Calculated properties

crystal, symmetry, functional, shear modulus (Hill average) [GPa], Young's modulus (Hill average) [GPa], elastic constant C11 [GPa], elastic constant C12 [GPa], elastic constant C13 [GPa], elastic constant C33 [GPa]
Li2MgHgN2, R3m, DFT-PBEsol, 47.43, 121.8, 152.6, 39.44, 83.85, 129.5